Computed values

Q: What does LAK on r2SCAN geometries give for an In atom (bonded to 4 O; to 5 O without the defect; 2.71 Å from the defect) at an O vacancy (charge +2; the missing O was bonded to 2 In and 2 Ga; nearest metals Ga at 2.1 Å, In at 2.3 Å, Ga at 2.4 Å, In at 2.7 Å and Ga at 3.3 Å) in amorphous indium gallium zinc oxide with an atomic ratio of In:Ga:Zn = 2:3:1 (remark: such values missed their lab check, which had only other elements; a learned potential made the glass)?
A: The quadrupole coupling constant C_Q of ¹¹⁵In is 225 MHz.

Q: What does HSE06 give for a Zn_Al-V_N pair in wurtzite aluminium nitride (charge +1, spin 1/2, about Cs symmetry, nucleus: Al with 3 N at 1.84 to 1.85 Å, with the most spin, mean of 2 alike) (remark: the isotropic part lacks core polarization)?
A: The ²⁷Al isotropic hyperfine coupling constant is 71.3 MHz and the b(²⁷Al) = (A∥ − A_iso)/2 is 13.9 MHz.